Crystal & System & Functional & Remark & Work function [eV] \\
\hline
WMoSe$_{4}$ (tungsten molybdenum selenide) & P atom occupying a Se lattice site (next to 2 Mo and 1 W) in a sheet, 1 in 24 & PBEsol & doubtful & 5.3 \\
NiCu$_{2}$ intermetallic & thin (010)-oriented layer, about 11 Å thick, with Ag for the outermost Cu & LDA & - & 5.1 \\